Simulation summary

one-shot HSE06 on r2SCAN+rVV10 orbitals and geometries run on a free-standing (100) film of 8 cation layers cut from rock salt (Fm-3m) AlN, 2×2 cell, with 2 H2O taken up on each face per 32 Å² cell (remark: not checked against measurements; it may have no barrier to the lower form; sensitive to the arrangement of H; only metastable) finished: ionisation potential shift relative to the clean slab (measured from the bulk valence band maximum, averaged over the two faces) = -3.52 eV
r2SCAN+rVV10 run on a free-standing (101) film of 8 cation layers cut from polar orthorhombic (Pca21) Hf0.5Zr0.5O2, polar axis c, Hf and Zr in alternate planes, with 2 × (O replaced by 2 F) on each face per 37 Å² cell (remark: not checked against measurements; the bare film is only metastable; it may have no barrier to the lower form; only metastable) finished: ionisation potential shift relative to the clean slab (measured from the bulk valence band maximum, averaged over the two faces) = 2.53 eV
HSE06 on r2SCAN+rVV10 geometries run on free-standing (010) slab of polar orthorhombic (Pca21) HfO₂ with 6 cation layers, bulk P along [001], H₂O surface density of 3 per 26 Å² on each of the two faces (remark: not checked against measurements; the bare film is only metastable; some molecules are loosely bound and turn easily; sensitive to the arrangement of H) finished: ionisation potential shift relative to the clean slab (measured from the bulk valence band maximum, averaged over the two faces) = -1.36 eV
one-shot HSE06 on r2SCAN+rVV10 orbitals and geometries run on free-standing (011) slab of polar orthorhombic (Pca21) ZrO₂ with 8 cation layers, bulk P along [001], H₂O surface density of 3 per 38 Å² on each of the two faces (remark: not checked against measurements; the bare film is only metastable; sensitive to the arrangement of H) finished: ionisation potential shift relative to the clean slab (measured from the bulk valence band maximum, averaged over the two faces) = 0.50 eV